| Formula | Theory | Result | experiment |
|---|---|---|---|
| fluorite-type SnO$_{2}$ | DFT-PBE | theoretical band gap 0.00 eV | SnO2 (tetragonal, P42/mnm): band gap = 3.6 eV |
| ZrO2: monoclinic ZrO2 with 2 Al and 1 O added, and 2 Zr removed, in charge state −1, structure a6a5e4 | PBEsol | ΔE vs. initial structure -0.05 eV | - |